Computed values

Cd₃AsCl₂Br (Pm) | r²SCAN | lattice constant a 7.045 Å | lattice constant b 4.490 Å | lattice constant c 7.426 Å
HfPd₂Sn, (110)-oriented film, t ≈ 9 Å, outermost Hf atoms replaced with Mg | HSE | work function 4.39 eV
WIrRh₂ (Amm2), neutral Rh antisite on the W site (site 1 of 2), 32-site supercell | r²SCAN | density of states within about 0.4 eV of the Fermi level 0.793 states/eV per atom
Ru₂PtCuAl₂ (P4/mmm) | vdW-DF-cx (remark: doubtful: it includes the strain energy of another functional's geometry) | formation energy -0.36 eV/atom
La9AlSn2 (P4/mmm), Pb substituting for Sn, 1 in 4 | GGA-PBEsol | density of states within about 0.4 eV of the Fermi level 1.180 states/eV per atom
Mo5RuAl2 (P-4m2), neutral Al-on-Mo antisite (site 1 of 2), 32-atom cell, from the pure elements | r²SCAN | formation energy -0.26 eV
Al7P6As (Imm2), Sn substituting for Al (site 1 of 4), 1 in 14 | PET-OMat-S (machine-learned potential) | substitution energy 1.49 eV
In2GaAsSb2 (P-4m2), neutral In-on-As antisite, 24-atom cell, from the pure elements | LDA (remark: doubtful: it includes the strain energy of another functional's geometry) | formation energy 1.45 eV
La₃Te₂S(11-20) surface (P-3m1), 8.6 Å thick layer | r²SCAN | surface energy 0.82 J/m2
NiAl2 (I4/mmm), (100) surface, 8.0 Å film | HSE | calculated band gap 0.00 eV
W₂MoCrN₄(11-20) surface (P-6m2), 5.6 Å thick layer | GGA-PBEsol | work function 4.38 eV
In₄AlGaF₁₂ (C2/m) | PET-MAD-S 1.6 (machine-learned potential) | shear modulus (Hill average) 25.21 GPa | Young's modulus (Hill average) 66.65 GPa | highest zone-centre vibration of the computed cell 606.4 cm⁻¹ | Poisson's ratio (Hill average) 0.322 | longitudinal speed of sound in a polycrystal 4.323 km/s | transverse speed of sound in a polycrystal 2.215 km/s
HfTiSi (P4/nmm), (001) surface, 14.5 Å film | GGA-PBEsol | density of states within about 0.2 eV of the Fermi level 0.722 states/eV per atom
CoNi2Al4 (C2/m), (100) surface, 4.4 Å film | GGA-PBEsol | density of states within about 0.2 eV of the Fermi level 0.460 states/eV per atom
LiVSi₂O₆ clinopyroxene(001) surface (C2/c), 9.9 Å thick layer | HISS | magnetic moment 0.20 μB/atom
Al₅BN₃As₃ (P3m1), Se-on-As substitution (site 3 of 3), 1 of 12 replaced | r²SCAN | substitution energy -0.25 eV
V₄GaGeC₂(11-20) surface (P-6m2), 7.3 Å thick layer | HSE12 | density of states within about 0.2 eV of the Fermi level 0.386 states/eV per atom
GaAl₆PAs₆ (R3m), neutral As-site vacancy (site 2 of 6), 42-site supercell | r²SCAN (remark: doubtful) | calculated widest gap near the Fermi level 0.715 eV
SnZnO₂(010) surface (Pm), 8.5 Å thick layer | HSE03 | calculated band gap 1.79 eV
TiSn3S2Se6 (Cm), sheet, 2 layers | HSE06+D3 | calculated band gap 0.79 eV
ZrCoC(10-10) surface (P-62m), 5.1 Å thick layer | r2SCAN+SOC | density of states within about 0.2 eV of the Fermi level 0.463 states/eV per atom | largest spin moment on one atom 1.619 μB | largest orbital moment on one atom, in size 0.065 μB
Ti₃B₄ (C2/m), Ag-on-Ti substitution (7-fold site), 1 of 15 replaced | r2SCAN-L | density of states within about 0.4 eV of the Fermi level 0.373 states/eV per atom
HgZn₂Se₂Te (P3m1), Al-on-Zn substitution (next to 4 Se), 1 of 8 replaced | r²SCAN | lattice constant a 4.255 Å | lattice constant c 10.44 Å | mean distance from the doped site to its 4 nearest neighbours 2.476 Å | change in volume per atom 1.852 %
CoCu2Al2 (I4mm), Ni substituting for Co, 1 in 5 | HSE | density of states within about 0.4 eV of the Fermi level 0.236 states/eV per atom | spin polarisation near the Fermi level -19.46 % | net spin moment of the cell 5.63 μB | largest spin moment on one atom 1.587 μB
HfNb₂TiO₈(100) surface (Imm2), 10.1 Å thick layer | SCAN+rVV10 (remark: doubtful: a label or description may not fit the structure that was computed) | work function 3.96 eV
Sn2GeSi (Cm), neutral Ge-on-Si antisite (site 1 of 3), 24-atom cell, from the pure elements | LDA (remark: doubtful: it includes the strain energy of another functional's geometry) | formation energy -0.18 eV
Si₃C₂Ge (C222), neutral C-site vacancy (site 2 of 3), 24-atom cell, μ_i = μ_i(pure element) | GGA-PBEsol | formation energy 0.40 eV
Ca2LaCu (P4mm), (110) surface, 5.1 Å film | HISS+SOC | calculated band gap 0.00 eV
Ba₂V₅O₉ (P4/mmm), neutral Ba antisite on the vanadium site (6-fold site), 32-atom cell, μ_i = μ_i(pure element) | r2SCAN+rVV10 | formation energy 7.17 eV
MgCd3Se2Te2 (Amm2), Bi substituting for Se, 1 in 8 | PBEsol+D3 | net spin moment of the cell 1 μB | largest spin moment on one atom 0.441 μB
eulytite (Bi₄Si₃O₁₂), Ti-on-Bi substitution, 1 of 8 replaced | HSE | substitution energy -3.60 eV
MnInSn (P4/mbm) | GGA-PBEsol | magnetic moment 0.73 μB/atom